At the hybrid DFT (HSE06) level, the (001) surface of SnGeSi in C2/m (H-terminated 5.3 Å slab) shows a calculated E$_{g}$^dir of 2.046 eV.
Experiment gives bulk Ag2O (Pn-3m) a band gap of 1.2 eV. According to revPBE, the (111) surface of cuprite-type argentous oxide (8.2 Å thick film) has a calculated E$_{g}$^dir of 0.533 eV.